First-principles data

Vanadium (V, which isn't a vacancy) on Hf's site in monoclinic HfO2 (P21/c) (charge 0, spin 1/2, about C1 symmetry, nucleus: Hf with 7 O at 2.04 to 2.24 Å, 3.39 Å from the atom with the most spin) was studied in r2SCAN on HSE06 geometries (remark: hardly checked against measurements for such a metal; the isotropic part lacks core polarization), where its isotropic hyperfine coupling constant of ¹⁷⁷Hf equals 12.9 MHz and its ¹⁷⁷Hf anisotropic hyperfine parameter b (A∥ = a + 2b) equals 0.54 MHz.